Simulation summary

formula	space group	system	method	result
ScIn2Ga2N5	Cm	Si substituting for In (site 2 of 2), 1 in 6	DFT-r2SCAN	computed largest gap near EF 1.712 eV; computed E_LUMO − E_HOMO 0.000 eV
Ga2 Pd1 Y1	Cmcm	-	DFT-r2SCAN	a-axis length 4.410 Å; lattice parameter b 10.11 Å; c lattice constant 6.576 Å
Ba8 Pd2 Pt3	C2/m	-	DFT-r2SCAN	a-axis length 14.90 Å; lattice parameter b 9.150 Å; c lattice constant 7.749 Å
Sc4ZrRh5	P4/mmm	-	DFT-r2SCAN	density of states within about 0.4 eV of the Fermi energy 0.543 states/eV per atom